Within B3LYP-D4/C-PCM with no outer waters, aqueous [Sr(H3SiO4)(OH)(H2O)6] (distorted dodecahedral, singlet, ligand bound by 1 OH, protonated at O ×2 and coordinated O; ligand, in any protonation state: silicate) is found to have a O-H bond length of the most positive H of 0.970 Å, a zero-point energy of 521.8 kJ/mol and a coordination number of Sr of 8. Within r2SCAN+rVV10, the band of the Si-O stretch of OH bonded to Hf and Si (mixed with the torsion of OH bonded to Si; 2 modes per cell) at the reacting site before the step Hf-O-H* + Ti(OMe)4 → Hf-O-Ti(OMe)3* + MeOH (earlier: HfCl4 binds at O-H and loses Cl as HCl, then H2O replaces the grafted group's Cl with OH, releasing HCl (three times)) on (101) surface of α-cristobalite SiO2 with 4.9 Q³ silanols/nm² (1.6 nm² cell) (remark: such values missed their lab check in r2SCAN+rVV10) is found to have a harmonic wavenumber (intensity-weighted mean) of 843 cm-1 and a harmonic wavenumber with D in place of H of 720 cm-1. An O atom (bonded to 2 Ga and 2 Zn; 2.10 Å from the defect) at interstitial H (charge +1; as a hydroxyl; nearest metals Ga at 2.3 Å, Zn at 2.6 Å, Zn at 2.6 Å, Ga at 3.0 Å and Zn at 3.3 Å) in Ga-Zn-O in the amorphous phase (Ga:Zn at. ratio 2:1) was studied in HSE06 on r2SCAN geometries (remark: such values missed their lab check; a learned potential made the glass; the sign means little, as η is near 1), where its quadrupole coupling C_Q of ¹⁷O equals -3.52 MHz. Within HISS, N on O's site near the interface of amorphous HfO2 on amorphous In3GaZn2O8 (2.6 Å into the amorphous In3GaZn2O8 from interface 1) (remark: one site in one model; a metastable level in HSE06; the same calculation in HSE06 missed its lab check) is found to have a transition level above valence band of amorphous In3GaZn2O8 (0/-1) of 1.83 eV.